Simulation summary

[DFT-r2SCAN] low-density amorphous structure of InGaZnO4 at 5.53 grams per cubic centimetre, In atom (bonded to 6 O; 2.56 Å from the defect) at interstitial H (charge -1; as a hydroxyl; nearest metals In at 2.6 Å, In at 2.7 Å, In at 2.9 Å, Ga at 3.1 Å and In at 3.3 Å) (remark: such values missed their lab check, which had only other elements; a learned potential made the glass; metals trap two of the electrons, and in HSE06 such forms are almost never as stable as charge +1): ¹¹⁵In nuclear quadrupole coupling constant (C_Q) = -158 MHz, η_Q = 0.77